Simulation summary

| crystal | space group | case | functional | remark | result | experimental value |
|---|---|---|---|---|---|---|
| orthorhombic silicon diphosphide | Pbam | two-dimensional structure, 1 layer | PBE+D3(BJ) | doubtful | me* 0.27 mₑ | - |
| Ta2Te2SeS | P3m1 | - | rev-vdW-DF2 | - | density of electronic states g(E) within roughly 0.4 eV on either side of the Fermi level 0.584 states/eV per atom; excess enthalpy over a mechanical mixture of P3m1 Ta2Se3S and P3m1 Ta2Te3S 5.595 meV/atom | - |
| BaSrHf2O6 | Fm-3m | - | HSE06 | - | calculated electronic band gap 5.17 eV | - |
| HfZrN2 | P4/mmm | - | PBEsol | - | density of electronic states g(E) within roughly 0.2 eV on either side of the Fermi level 0.310 states/eV per atom; ⟨vF⟩ 10.22 10⁵ m/s | - |
| GaAlSbP | Cm | - | PBE+D3(BJ) | doubtful: it includes the strain energy of another functional's geometry | excess enthalpy over a mechanical mixture of Cm GaAlP2 and Cm GaAlSb2 59.94 meV/atom | - |
| wurtzite indium(III) nitride | P63mc | (10-10)-oriented surface, 9.3 Å film | PBEsol | - | ionization energy 5.26 eV | - |
| SbAsP2 | P1 | - | PBEsol0 | doubtful: it includes the strain energy of another functional's geometry | excess enthalpy over a mechanical mixture of Cmc21 AsP and Cmc21 SbP 22.27 meV/atom | - |
| α-SnO | P4/nmm | sheet, 2 layers | LDA | - | ionization energy 4.55 eV | SnO (P4/nmm): ionisation energy 4.65 eV (film, p-type, measured in air, photoelectron spectroscopy in air) |
| Sr2NBr | R-3m | O substituting for N, 1 in 7 | r²SCAN | - | lattice parameter a 3.927 angstrom; lattice parameter c 21.87 angstrom; ⟨dNN⟩ (dopant site, 6-fold coordination) 2.662 angstrom; relative change in volume per atom -1.108 % | - |
| CdI2-type tin(IV) selenide | - | two-dimensional structure, 3 layers | PBE+D3(BJ) | - | cleavage energy 0.38 J m-2 | - |
| TiV2W3N6 | Imm2 | - | PBEsol | doubtful: it includes the strain energy of another functional's geometry | excess enthalpy over a mechanical mixture of Imm2 VWN2 and Imm2 TiWN2 -1.344 meV/atom | - |
| MoVSTe3 | P3m1 | neutral Te vacancy defect (site 2 of 3), 24-atom cell, from the pure elements | rVV10 | doubtful: it includes the strain energy of another functional's geometry | energy of formation 0.61 eV | - |
| TaWC2 | Pmm2 | - | r²SCAN | - | density of electronic states g(E) within roughly 0.4 eV on either side of the Fermi level 0.531 states/eV per atom | - |
| YSc2AlN4 | R3m | - | PBE | doubtful: it includes the strain energy of another functional's geometry | E_f -1.55 eV atom⁻¹ | - |
| LiCu3 | I4/mmm | neutral Li vacancy, 32-atom cell, Cu-rich | PBE | - | energy of formation 1.17 eV | - |
| MnPtAs | F-43m | (110)-oriented surface, 10.5 Å film | PBEsol | - | surface energy 1.28 J m-2 | - |